Calculated properties

Y2Zr2N3 [C2/m] by HSE (remark: doubtful: it includes the strain energy of another functional's geometry) → formation energy -1.59 eV/atom
Li2SnS3 [Cmc21] by GGA-PBEsol → formation energy -0.91 eV/atom
La6As2SbBi2P [C2/m] by MACE-MPA-0 (machine-learned potential) → formation energy -1.33 eV/atom
GaAl3BAs5 [Imm2] by GGA-PBEsol → formation energy -0.20 eV/atom